DFT results

Within PBEsol, HfZrIr2As2 [P-4m2] (remark: without LO-TO splitting) is found to have a highest zone-center phonon of 243 cm⁻¹.
TiS [P63/mmc] (+4.5% shear strain between [11-20] and [1-100]) was studied in HSE06 (remark: without LO-TO splitting), where its highest zone-center phonon equals 355 cm⁻¹.